Within ωB97M-V//PBE0-D3(BJ), gaseous MoBr is found to have a multiplicity (2S + 1) of the ground state of 6.
Within ωB97M-V//ωB97X-D3(BJ), gaseous TaBr4 is found to have a lowest-energy spin multiplicity of 2.